Relaxed structures from a DFT study of interstitial As at the perfect 60° dislocation in Si (Fd-3m)

They can include metastable forms and reference structures, such as a clean host or a free molecule. Learned potentials proposed many of the starting structures, and made any amorphous part.

The defect in the dipole's cell (AsSi576, charge -1), relaxed in r2SCAN:
577
Lattice="18.2425 -18.9558 -1.0481 21.6862 18.9558 0.6063 0 0 15.3992" pbc="T T T"
Si 23.803 -0.395 -0.193
Si 25.953 0.44 -0.192
Si 22.023 -3.567 -0.072
Si 17.606 -2.76 -0.068
Si 24.202 -2.745 -0.076
Si 19.841 -16.198 0.005
Si 22.121 -15.4 0.019
Si 20.025 -6.728 0.044
Si 22.231 -5.93 0.037
Si 15.46 -3.597 0.005
Si 15.486 -15.432 0.071
Si 15.635 -13.082 0.137
Si 22.277 -13.033 0.069
Si 17.839 -12.252 0.089
Si 24.548 -12.269 0.109
Si 17.879 -9.894 0.105
Si 24.586 -9.876 0.105
Si 20.087 -9.09 0.078
Si 13.49 -6.837 0.145
Si 26.824 -6.648 0.117
Si 15.628 -5.95 0.085
Si 11.294 -3.182 0.143
Si 13.531 -9.155 0.175
Si 26.841 -9.072 0.163
Si 29.079 -5.757 0.178
Si 29.058 -3.313 0.166
Si 11.333 -9.887 0.344
Si 10.894 -0.933 0.332
Si 31.531 -2.627 0.41
Si 9.124 -6.145 0.483
Si 38.84 -0.421 0.499
Si 32.235 -0.328 0.479
Si 34.513 0.4 0.536
Si 6.911 -6.791 0.606
Si 9.142 -3.859 0.589
Si 34.952 2.736 0.741
Si 4.999 -2.748 0.755
Si 30.799 3.816 0.913
Si 33.018 6.762 0.883
Si 5.446 -0.412 0.968
Si 7.718 0.312 1.037
Si 1.18 0.414 0.965
Si 30.806 6.105 1.007
Si 8.406 2.622 1.132
Si 28.595 9.859 1.144
Si 29.056 0.874 1.175
Si 28.637 3.126 1.336
Si 10.843 3.297 1.34
Si 10.842 5.75 1.294
Si 26.439 6.806 1.338
Si 13.086 9.068 1.31
Si 26.397 9.124 1.309
Si 24.307 13.063 1.348
Si 17.675 5.917 1.431
Si 24.295 5.928 1.396
Si 13.094 6.642 1.356
Si 19.888 6.71 1.43
Si 19.836 9.074 1.399
Si 15.345 9.869 1.37
Si 22.049 9.875 1.376
Si 22.1 12.234 1.394
Si 15.391 12.264 1.372
Si 17.674 13.027 1.409
Si 17.904 15.394 1.433
Si 24.469 15.415 1.416
Si 15.619 2.73 1.493
Si 22.305 2.747 1.54
Si 17.827 3.551 1.512
Si 24.459 3.575 1.477
Si 20.174 16.19 1.455
Si 13.97 -0.454 1.674
Si 20.523 -0.411 1.72
Si 16.107 0.392 1.66
Si 22.701 0.404 1.729
Si 27.159 -0.319 1.752
Si 18.777 -15.397 1.942
Si 18.728 -3.567 1.874
Si 25.354 -3.53 1.857
Si 14.364 -2.806 1.925
Si 20.905 -2.761 1.857
Si 27.538 -2.687 1.902
Si 16.549 -16.229 1.966
Si 18.932 -13.038 2.001
Si 21.166 -12.242 1.994
Si 21.204 -9.878 2.003
Si 16.788 -9.097 2.036
Si 23.436 -9.094 2.017
Si 16.725 -6.744 2.01
Si 23.381 -6.719 1.976
Si 18.906 -5.928 1.964
Si 25.602 -5.903 2.005
Si 12.357 -3.911 2.046
Si 14.575 -12.261 2.07
Si 14.605 -9.926 2.096
Si 27.969 -9.913 2.108
Si 30.228 -6.606 2.125
Si 12.428 -6.193 2.123
Si 32.79 -3.489 2.25
Si 10.231 -9.168 2.308
Si 32.536 -5.867 2.25
Si 35.1 -2.757 2.314
Si 31.185 0.633 2.34
Si 10.224 -6.868 2.368
Si 35.579 -0.415 2.43
Si 37.829 0.385 2.443
Si 8.125 -2.951 2.548
Si 5.865 -5.968 2.553
Si 5.942 -3.64 2.649
Si 33.955 3.614 2.683
Si 10.848 -0.9 2.776
Si 31.755 2.899 2.776
Si 34.055 5.942 2.777
Si 2.208 -0.398 2.898
Si 4.493 0.405 2.936
Si 8.571 -0.669 2.958
Si 4.962 2.743 2.994
Si 29.716 6.815 2.981
Si 29.695 9.119 3.039
Si 7.305 3.467 3.059
Si 7.421 5.859 3.091
Si 27.552 6.029 3.242
Si 9.709 6.607 3.194
Si 11.963 9.915 3.215
Si 25.31 9.927 3.227
Si 12.149 2.63 3.321
Si 14.285 5.884 3.303
Si 16.52 6.698 3.343
Si 23.191 6.723 3.319
Si 16.481 9.079 3.307
Si 23.137 9.078 3.295
Si 18.722 9.863 3.325
Si 18.778 12.232 3.334
Si 25.346 12.255 3.26
Si 21.021 13.029 3.33
Si 25.56 2.783 3.418
Si 14.395 3.501 3.382
Si 21.171 3.558 3.446
Si 27.653 3.702 3.369
Si 21.005 5.916 3.362
Si 21.211 15.39 3.387
Si 23.451 16.219 3.371
Si 12.686 0.31 3.502
Si 18.988 2.751 3.459
Si 17.212 -0.42 3.628
Si 19.374 0.403 3.619
As 29.936 -1.669 3.731
Si 23.906 -0.394 3.678
Si 26.08 0.472 3.684
Si 22.061 -3.554 3.809
Si 17.615 -2.765 3.792
Si 24.263 -2.748 3.825
Si 19.833 -16.198 3.862
Si 15.541 -15.374 3.905
Si 22.11 -15.399 3.872
Si 22.266 -13.036 3.92
Si 17.862 -12.23 3.937
Si 20.098 -9.079 3.929
Si 20.035 -6.716 3.894
Si 15.629 -5.957 3.941
Si 22.242 -5.921 3.892
Si 15.472 -3.601 3.851
Si 28.534 -3.493 3.893
Si 11.217 -3.001 3.855
Si 15.66 -13.037 3.976
Si 24.535 -12.278 3.957
Si 17.891 -9.876 3.955
Si 24.566 -9.893 3.953
Si 26.812 -9.098 4.01
Si 13.504 -6.877 4.05
Si 26.776 -6.691 3.959
Si 29.015 -5.831 4.008
Si 13.537 -9.187 4.056
Si 11.332 -9.911 4.199
Si 32.043 -2.432 4.196
Si 9.133 -6.1 4.32
Si 32.414 -0.127 4.251
Si 6.921 -6.763 4.446
Si 9.134 -3.8 4.412
Si 38.835 -0.427 4.37
Si 34.644 0.548 4.351
Si 5.024 -2.749 4.622
Si 35.02 2.841 4.574
Si 33.012 6.737 4.74
Si 1.156 0.418 4.819
Si 30.809 3.768 4.778
Si 5.547 -0.423 4.859
Si 30.8 6.067 4.868
Si 7.888 0.291 4.975
Si 8.438 2.629 4.993
Si 28.598 9.883 4.986
Si 10.848 5.756 5.148
Si 26.429 6.843 5.132
Si 26.395 9.155 5.129
Si 10.858 3.305 5.199
Si 24.297 5.935 5.239
Si 13.097 6.647 5.208
Si 13.087 9.074 5.161
Si 15.345 9.87 5.226
Si 22.05 9.876 5.228
Si 22.101 12.237 5.248
Si 15.401 12.261 5.226
Si 24.312 13.06 5.211
Si 15.608 2.73 5.34
Si 28.728 2.939 5.314
Si 24.448 3.58 5.327
Si 17.671 5.913 5.283
Si 19.886 6.708 5.284
Si 19.836 9.074 5.252
Si 17.677 13.023 5.265
Si 17.874 15.387 5.318
Si 24.485 15.416 5.282
Si 20.149 16.187 5.327
Si 22.297 2.752 5.383
Si 17.823 3.545 5.364
Si 13.837 -0.499 5.496
Si 16.002 0.381 5.496
Si 22.7 0.408 5.547
Si 20.536 -0.411 5.556
Si 18.733 -3.57 5.733
Si 20.909 -2.761 5.718
Si 27.239 -0.349 5.668
Si 16.533 -16.223 5.822
Si 18.77 -15.4 5.802
Si 23.385 -6.717 5.835
Si 18.915 -5.928 5.818
Si 12.285 -3.742 5.808
Si 25.393 -3.528 5.836
Si 14.367 -2.809 5.763
Si 18.929 -13.04 5.856
Si 14.6 -12.268 5.928
Si 21.165 -12.243 5.85
Si 21.204 -9.877 5.858
Si 16.796 -9.092 5.889
Si 23.437 -9.094 5.872
Si 16.735 -6.739 5.863
Si 12.38 -6.067 5.938
Si 25.609 -5.903 5.873
Si 27.602 -2.698 5.875
Si 14.626 -9.945 5.959
Si 27.968 -9.907 5.954
Si 30.217 -6.589 5.97
Si 10.235 -9.151 6.147
Si 32.522 -5.838 6.078
Si 10.216 -6.848 6.206
Si 32.753 -3.449 6.181
Si 35.073 -2.745 6.221
Si 31.444 0.67 6.224
Si 35.545 -0.401 6.281
Si 37.812 0.39 6.309
Si 29.14 0.811 6.35
Si 5.882 -5.963 6.408
Si 8.186 -2.951 6.42
Si 5.986 -3.632 6.513
Si 34.019 3.642 6.546
Si 34.078 5.962 6.638
Si 2.188 -0.394 6.732
Si 4.453 0.417 6.749
Si 31.831 2.95 6.653
Si 4.961 2.749 6.838
Si 29.707 6.838 6.818
Si 8.772 -0.727 6.915
Si 7.306 3.483 6.901
Si 7.419 5.87 6.937
Si 29.697 9.138 6.878
Si 9.708 6.614 7.043
Si 27.582 3.858 7.12
Si 27.507 6.145 7.054
Si 23.142 9.08 7.145
Si 11.959 9.926 7.063
Si 25.328 9.903 7.086
Si 25.364 12.241 7.116
Si 12.15 2.599 7.179
Si 14.39 3.491 7.235
Si 14.281 5.877 7.155
Si 21.013 5.915 7.213
Si 16.516 6.693 7.194
Si 23.2 6.726 7.169
Si 16.479 9.074 7.158
Si 18.719 9.861 7.176
Si 18.776 12.229 7.189
Si 21.017 13.027 7.183
Si 21.204 15.387 7.243
Si 23.437 16.224 7.217
Si 18.991 2.751 7.31
Si 25.556 2.783 7.254
Si 21.177 3.555 7.298
Si 17.209 -0.415 7.444
Si 12.748 0.284 7.424
Si 23.807 -0.4 7.516
Si 19.385 0.403 7.452
Si 25.954 0.435 7.493
Si 17.606 -2.759 7.638
Si 19.841 -16.197 7.717
Si 22.121 -15.399 7.726
Si 22.235 -5.927 7.748
Si 15.46 -3.595 7.707
Si 22.035 -3.563 7.683
Si 24.22 -2.743 7.712
Si 15.494 -15.428 7.771
Si 15.638 -13.078 7.839
Si 22.277 -13.031 7.773
Si 24.549 -12.267 7.811
Si 17.842 -12.249 7.791
Si 17.881 -9.891 7.808
Si 24.587 -9.873 7.806
Si 20.089 -9.088 7.783
Si 13.492 -6.833 7.846
Si 20.029 -6.725 7.751
Si 26.826 -6.644 7.812
Si 15.63 -5.948 7.787
Si 29.068 -3.307 7.791
Si 11.293 -3.182 7.838
Si 13.535 -9.15 7.877
Si 26.842 -9.069 7.862
Si 29.081 -5.751 7.875
Si 11.336 -9.879 8.046
Si 31.539 -2.613 8.039
Si 10.893 -0.933 8.028
Si 9.124 -6.146 8.181
Si 38.841 -0.42 8.233
Si 32.253 -0.309 8.16
Si 34.531 0.408 8.224
Si 6.911 -6.791 8.303
Si 9.141 -3.86 8.284
Si 34.961 2.742 8.437
Si 5 -2.748 8.456
Si 30.802 3.847 8.603
Si 33.024 6.773 8.586
Si 5.446 -0.412 8.67
Si 7.717 0.313 8.737
Si 1.18 0.415 8.685
Si 30.809 6.13 8.709
Si 29.071 0.889 8.815
Si 8.406 2.623 8.833
Si 28.595 9.859 8.841
Si 28.652 3.136 9.024
Si 10.843 3.298 9.04
Si 10.841 5.752 8.993
Si 26.443 6.8 9.031
Si 13.083 9.074 9.007
Si 26.399 9.12 9.005
Si 24.307 13.063 9.05
Si 17.674 5.917 9.13
Si 24.296 5.929 9.094
Si 13.093 6.646 9.055
Si 19.887 6.712 9.129
Si 19.836 9.075 9.1
Si 15.342 9.876 9.07
Si 22.049 9.875 9.076
Si 22.1 12.235 9.097
Si 15.388 12.274 9.064
Si 17.672 13.03 9.114
Si 24.47 15.415 9.121
Si 15.617 2.731 9.192
Si 22.304 2.749 9.241
Si 17.825 3.552 9.212
Si 24.458 3.577 9.173
Si 17.889 15.397 9.187
Si 20.163 16.193 9.192
Si 13.967 -0.453 9.373
Si 20.524 -0.409 9.426
Si 27.188 -0.289 9.439
Si 16.104 0.394 9.36
Si 22.703 0.407 9.431
Si 18.767 -15.397 9.65
Si 18.717 -3.568 9.586
Si 25.521 -3.493 9.629
Si 14.357 -2.805 9.623
Si 20.892 -2.76 9.579
Si 16.532 -16.234 9.675
Si 18.931 -13.037 9.704
Si 21.168 -12.236 9.697
Si 21.214 -9.869 9.706
Si 16.785 -9.099 9.738
Si 23.45 -9.077 9.72
Si 16.723 -6.746 9.713
Si 23.407 -6.697 9.681
Si 18.904 -5.928 9.667
Si 25.641 -5.878 9.716
Si 12.352 -3.91 9.744
Si 27.775 -2.608 9.672
Si 14.573 -12.264 9.772
Si 14.604 -9.928 9.798
Si 27.971 -9.913 9.806
Si 30.222 -6.609 9.826
Si 12.427 -6.192 9.822
Si 32.515 -5.868 9.94
Si 10.23 -9.165 10.009
Si 32.634 -3.48 9.978
Si 34.997 -2.753 10.047
Si 31.178 0.706 9.978
Si 10.223 -6.865 10.068
Si 35.517 -0.423 10.147
Si 8.129 -2.952 10.245
Si 37.788 0.384 10.162
Si 5.867 -5.969 10.252
Si 5.947 -3.643 10.346
Si 33.957 3.612 10.379
Si 10.848 -0.899 10.473
Si 31.751 2.934 10.47
Si 34.054 5.942 10.48
Si 2.215 -0.399 10.608
Si 4.497 0.406 10.642
Si 8.573 -0.67 10.656
Si 4.965 2.744 10.698
Si 29.715 6.824 10.683
Si 29.693 9.126 10.741
Si 7.307 3.469 10.761
Si 7.423 5.861 10.792
Si 27.553 6.029 10.939
Si 9.709 6.607 10.895
Si 11.96 9.913 10.915
Si 25.312 9.924 10.924
Si 12.149 2.631 11.02
Si 14.284 5.885 11.002
Si 16.519 6.7 11.042
Si 23.191 6.723 11.017
Si 16.479 9.081 11.005
Si 23.138 9.077 10.993
Si 18.721 9.863 11.025
Si 18.775 12.232 11.037
Si 25.349 12.251 10.958
Si 21.02 13.028 11.033
Si 25.561 2.789 11.114
Si 14.394 3.502 11.081
Si 21.169 3.56 11.144
Si 27.656 3.701 11.06
Si 21.005 5.917 11.061
Si 21.218 15.388 11.103
Si 23.457 16.218 11.079
Si 12.684 0.311 11.202
Si 18.985 2.753 11.158
Si 17.207 -0.419 11.327
Si 19.37 0.406 11.318
Si 23.922 -0.389 11.375
Si 26.098 0.479 11.377
Si 15.456 -3.603 11.55
Si 22.087 -3.552 11.507
Si 17.593 -2.765 11.49
Si 24.306 -2.739 11.526
Si 19.831 -16.196 11.563
Si 15.47 -15.432 11.606
Si 22.112 -15.393 11.572
Si 22.274 -13.027 11.62
Si 17.838 -12.252 11.637
Si 20.092 -9.084 11.628
Si 20.036 -6.719 11.594
Si 15.624 -5.957 11.641
Si 22.248 -5.92 11.592
Si 11.216 -3 11.555
Si 15.629 -13.078 11.676
Si 24.546 -12.262 11.657
Si 17.882 -9.892 11.655
Si 24.588 -9.87 11.653
Si 26.844 -9.068 11.712
Si 13.501 -6.877 11.749
Si 26.83 -6.642 11.664
Si 29.084 -5.755 11.725
Si 29.068 -3.305 11.673
Si 13.534 -9.187 11.755
Si 11.33 -9.91 11.9
Si 31.508 -2.639 11.901
Si 32.064 -0.303 11.924
Si 9.133 -6.098 12.02
Si 34.412 0.408 12.037
Si 6.921 -6.763 12.147
Si 9.134 -3.799 12.111
Si 38.82 -0.428 12.073
Si 5.036 -2.75 12.32
Si 34.927 2.734 12.269
Si 33.01 6.737 12.442
Si 1.148 0.418 12.521
Si 30.803 3.774 12.481
Si 5.558 -0.425 12.559
Si 30.798 6.073 12.569
Si 7.895 0.291 12.675
Si 8.443 2.629 12.693
Si 28.598 9.884 12.689
Si 10.849 5.756 12.848
Si 26.428 6.843 12.829
Si 26.395 9.155 12.827
Si 10.86 3.306 12.899
Si 24.296 5.936 12.937
Si 13.098 6.645 12.907
Si 13.086 9.07 12.861
Si 15.343 9.871 12.923
Si 22.052 9.872 12.926
Si 22.104 12.232 12.946
Si 15.388 12.264 12.923
Si 24.316 13.056 12.909
Si 15.607 2.731 13.04
Si 28.717 2.965 13.024
Si 24.449 3.582 13.025
Si 17.671 5.913 12.981
Si 19.886 6.707 12.982
Si 19.837 9.071 12.95
Si 17.666 13.024 12.964
Si 17.837 15.391 13.017
Si 24.502 15.41 12.979
Si 20.129 16.187 13.025
Si 22.297 2.755 13.079
Si 17.822 3.546 13.062
Si 13.835 -0.499 13.196
Si 20.536 -0.409 13.248
Si 15.999 0.382 13.195
Si 22.703 0.413 13.24
Si 18.719 -3.573 13.417
Si 20.89 -2.761 13.391
Si 27.245 -0.323 13.381
Si 16.511 -16.232 13.516
Si 18.755 -15.402 13.496
Si 21.164 -12.241 13.547
Si 23.401 -6.704 13.53
Si 18.91 -5.931 13.512
Si 12.28 -3.742 13.51
Si 25.513 -3.505 13.486
Si 14.36 -2.809 13.465
Si 18.924 -13.042 13.553
Si 14.589 -12.279 13.626
Si 21.209 -9.873 13.554
Si 16.79 -9.098 13.587
Si 23.447 -9.084 13.57
Si 16.73 -6.744 13.56
Si 12.378 -6.067 13.639
Si 25.636 -5.887 13.568
Si 27.773 -2.644 13.562
Si 14.62 -9.954 13.656
Si 27.971 -9.909 13.657
Si 30.223 -6.606 13.68
Si 10.233 -9.15 13.848
Si 32.514 -5.86 13.792
Si 10.214 -6.847 13.907
Si 32.625 -3.469 13.857
Si 34.991 -2.752 13.898
Si 31.377 0.643 13.948
Si 35.469 -0.415 13.962
Si 37.762 0.386 13.991
Si 5.883 -5.963 14.109
Si 8.19 -2.951 14.121
Si 29.094 0.87 14.123
Si 5.99 -3.633 14.214
Si 34.001 3.618 14.243
Si 31.815 2.927 14.346
Si 34.069 5.944 14.335
Si 2.197 -0.396 14.422
Si 4.459 0.418 14.442
Si 4.965 2.75 14.534
Si 29.706 6.836 14.523
Si 8.776 -0.727 14.616
Si 7.308 3.483 14.598
Si 7.422 5.87 14.636
Si 29.697 9.137 14.58
Si 9.709 6.613 14.743
Si 27.574 3.874 14.835
Si 27.501 6.158 14.759
Si 23.143 9.078 14.845
Si 11.961 9.915 14.766
Si 25.328 9.901 14.786
Si 25.365 12.239 14.815
Si 12.151 2.598 14.879
Si 14.39 3.49 14.935
Si 14.281 5.875 14.855
Si 21.014 5.914 14.912
Si 16.516 6.692 14.892
Si 23.201 6.724 14.869
Si 16.479 9.072 14.855
Si 18.719 9.859 14.873
Si 18.774 12.226 14.883
Si 21.017 13.024 14.877
Si 21.218 15.383 14.922
Si 23.448 16.222 14.904
Si 18.991 2.751 15.008
Si 25.554 2.787 14.952
Si 21.178 3.554 14.997
Si 17.209 -0.416 15.141
Si 12.748 0.283 15.125
Si 19.385 0.403 15.147
